DD-r2SCAN gives a Hg substitutional on Hf (Hg_Hf) in monoclinic HfO₂ (in its lowest form at each charge) (remark: not checked against measurements) a relaxation volume (charge 0) of 9.6 Å³, a slope of the formation energy with tensile biaxial strain in the (001) plane (charge 0) of -226 meV/% and a slope of the formation energy with tensile strain under uniaxial stress along [100] (charge 0) of -101 meV/%.
HSE06 gives a Mg substitutional on Si (Mg_Si) in 4H-SiC (in its lowest form at each charge) (remark: not checked against measurements) a relaxation volume (charge -1, Fermi level at the valence band top) of 7.8 Å³, a relaxation volume (charge -1, Fermi level at the conduction band bottom) of 7.4 Å³, a slope of the formation energy with tensile biaxial strain in the (001) plane (charge -1, Fermi level at the valence band top) of -161 meV/%, a slope of the formation energy with tensile strain under uniaxial stress along [100] (charge -1, Fermi level at the valence band top, minimum over orientations) of -98 meV/% and a slope of the formation energy with tensile strain under uniaxial stress along [100] (charge -1, Fermi level at the valence band top, maximum over orientations) of -47 meV/%.